DFT results

HSE06 predicts that a Fe-on-Ga substitution neighboring a Sn-on-Ga substitution in β-gallium oxide (charge +1, spin 5/2, on the Ga site with 6 O at a mean 2.00 Å and the Ga site with 6 O at a mean 2.00 Å, about C1 symmetry, nucleus: Fe with 6 O at 1.93 to 2.18 Å, part of the defect and with the most spin) (remark: transition-metal guests' couplings missed their lab check; the orbital term is left out, and may be large) has a ⁵⁷Fe hyperfine principal value of smallest magnitude of -20.4 MHz, a ⁵⁷Fe principal HFCC (middle of the three by magnitude) of -20.7 MHz, a ⁵⁷Fe hyperfine A-tensor principal value (largest in magnitude) of -20.8 MHz and a ⁵⁷Fe Fermi contact hyperfine term due to core spin polarization of -29.9 MHz.